First-principles data

ordered Mo<sub>0.75</sub>W<sub>0.25</sub>O<sub>3</sub> (Cm), under 4 GPa | DD-r²SCANH | theoretical energy band gap: 2.80 eV
AcOH (R-3m) | DFT (PBEsol) | theoretical energy band gap: 3.09 eV
BaCoF<sub>6</sub> (R-3m) | HSE06 hybrid DFT | average volume per atom: 14.3 Å³/atom
PbNbNO<sub>2</sub> (I4cm) | SevenNet-0 (machine-learned potential) | E<sub>form</sub>: -1.43 eV per atom